Task: estimate the r²SCAN+rVV10 result for fluorite-type BaCl2.
Answer: modulus of rigidity 13.4 GPa, Young's modulus 35.5 GPa, ν 0.33, density 3.57 g/cm^3, B 34.4 GPa and Ranganathan–Ostoja-Starzewski anisotropy index 0.29
In the lab, BaCl2 (Pnma) shows a density of 3.9 g/cm³ (298 K) and a bulk modulus of 47.2 GPa.

Task: estimate the DFT-r2SCAN result for Sn4CuCoSr2 (Amm2).
Answer: modulus of rigidity 32.8 GPa, Young's modulus 82.0 GPa, ν 0.25, density 6.35 g/cm^3, B 54.0 GPa and Ranganathan–Ostoja-Starzewski anisotropy index 0.18